{"compound": "a 2-atom Pd cluster on monolayer MoS2", "system": "lowest form found, unreacted with the surface", "method": "DFT-PBEsol", "remark": "the same calculation in r2SCAN+rVV10 missed its lab check", "cluster binding energy per atom vs. separated adatoms on the surface (positive = bound) [eV]": 0.07, "single-atom removal energy, referenced to an isolated adatom on the surface [eV]": 0.13, "formation energy per metal atom (reference: bulk metal) [eV]": 1.60, "cluster binding energy per atom with respect to atoms in vacuum (> 0 if bound) [eV]": 2.85}
{"compound": "amorphous In-Ga-Zn-O (In:Ga:Zn = 2:1:1)", "system": "O atom (bonded to 2 Ga and 1 Zn; to 1 In, 2 Ga and 1 Zn without the defect; 3.77 Å from the defect) at interstitial H (charge +1; as a hydroxyl; nearest metals Ga at 2.3 Å, In at 2.4 Å, Ga at 2.5 Å, Ga at 2.8 Å and In at 3.0 Å)", "method": "HSE06 on r²SCAN geometries", "remark": "such values missed their lab check; a learned potential made the glass; the sign means little, as η is near 1", "¹⁷O QCC (C_Q) [MHz]": 3.09}
{"compound": "gas-phase dissociative ionization e⁻ + BHMeCl → BHCl⁺ + CH3 + 2 e⁻", "method": "ωB97M-V//ωB97X-D3(BJ)", "remark": "not checked against measurements", "reaction threshold energy from thermochemistry at 0 K [eV]": 12.02}
{"compound": "gas-phase silylation Rh(acac)(cod) + SiH4 → Rh(SiH3)(cod) + Hacac", "system": "Hacac: acetylacetone (enol), acac: acetylacetonate, cod: 1,5-cyclooctadiene", "method": "PW6B95-D3(BJ)//ωB97X-D3(BJ)", "remark": "not checked against measurements", "singlet TS enthalpy at 298 K with respect to the isolated reactants (step 2 of 2) [kJ mol⁻¹]": 104.6}